Task: estimate the PBEsol result for a tetragonal Au2Sc2Mg(100) slab [P4/mbm] (15.3 Å film) (remark: doubtful: the cells may differ in a second way, such as a distortion that only some of them made, so their differences needn't come from the stated change).
Answer: density of states within about 0.2 eV of the Fermi level 0.770 states/eV per atom

Q: What does HSE06 give for the (10-10) surface of Ni3Cu2Ga [P-3m1] (10.3 Å film)?
A: The density of states within about 0.2 eV of the Fermi level is 0.248 states/eV per atom.

Q: What does LDA give for the (001) surface of MgZrRh [Pnma] (4.1 Å film)?
A: The density of states within about 0.2 eV of the Fermi level is 0.959 states/eV per atom.

Q: What does BEEF-vdW give for a monoclinic ZnPtSr2(010) slab [P21/m] (4.4 Å film)?
A: The density of states within about 0.2 eV of the Fermi level is 0.235 states/eV per atom.

Q: What does r2SCAN give for a monoclinic Ni2Sr2As2N(010) slab [C2/m] (4.0 Å film)?
A: The density of states within about 0.2 eV of the Fermi level is 0.567 states/eV per atom.

Q: What does r2SCAN give for an orthorhombic Cu3NiCo3(010) slab [Imm2] (7.0 Å film)?
A: The density of states within about 0.2 eV of the Fermi level is 0.681 states/eV per atom, the spin polarisation near the Fermi level is -56.11 % and the largest spin moment on one atom is 2.100 μB.

Q: What does HSE06 give for a hexagonal Zn6Pt3Ba2(10-10) slab [P-62m] (6.8 Å film)?
A: The density of states within about 0.2 eV of the Fermi level is 0.351 states/eV per atom.

Q: What does PBEsol give for tetragonal Al4Ni3Pt [I4/mmm]?
A: The density of states within about 0.2 eV of the Fermi level is 0.418 states/eV per atom, the shear modulus (Hill average) is 64.51 GPa, the Young's modulus (Hill average) is 172.8 GPa, the elastic constant C11 is 298.9 GPa, the elastic constant C12 is 73.84 GPa and the elastic constant C13 is 163.5 GPa.

Q: What does HSEsol give for a tetragonal SnCuPd(001) slab [I4/mmm] (20.3 Å film) (remark: doubtful)?
A: The density of states within about 0.2 eV of the Fermi level is 0.349 states/eV per atom.

Task: estimate the HSE06 result for Zr4Zn2S [C2/m].
Answer: density of states within about 0.2 eV of the Fermi level 0.672 states/eV per atom

Task: estimate the HSE12 result for the (110) surface of In3Ga2Te5 [I4/mmm] (6.1 Å film) (remark: doubtful).
Answer: density of states within about 0.2 eV of the Fermi level 0.299 states/eV per atom

Q: What does r2SCAN give for the (110) surface of TiNbCN [C2/m] (7.8 Å film)?
A: The density of states within about 0.2 eV of the Fermi level is 0.370 states/eV per atom.

Task: estimate the vdW-DF3-opt2 result for a tetragonal AlPt2Mg(100) slab [I4/mmm] (4.1 Å film) (remark: doubtful).
Answer: density of states within about 0.2 eV of the Fermi level 0.487 states/eV per atom

Q: What does LDA give for the (100) surface of Mo3IrPt2 [P2/m] (14.6 Å film)?
A: The density of states within about 0.2 eV of the Fermi level is 0.737 states/eV per atom.

Q: What does vdW-DF3-opt1 give for a tetragonal Ru2V3(110) slab [P4/mmm] (8.4 Å film)?
A: The density of states within about 0.2 eV of the Fermi level is 1.125 states/eV per atom.

Task: estimate the PBEsol result for an orthorhombic Zn5Pd6Hf(010) slab [Cmmm] (18.1 Å film).
Answer: density of states within about 0.2 eV of the Fermi level 0.456 states/eV per atom